First-principles data

1. Cd3In (#71), +0.8% axial strain in the [100] direction: PET-MAD-S 1.6 (machine-learned potential) energy relative to the unstrained cell 0.353 meV/atom, uniaxial stress, positive in tension 0.581 GPa
2. Li3CaMnP3 (#148): PET-OMat-S (machine-learned potential) formation energy -0.63 eV per atom